Within DD-PBE0, low-density a-InGaZnO<sub>4</sub> containing one V_O, ρ = 5.53 g cm⁻³ (168-atom model no. 6) (remark: a learned potential made the glass; not checked against measurements) is found to have a long-range migration enthalpy E<sub>m</sub> from the ground-state site, q = +2 of 1.40 eV.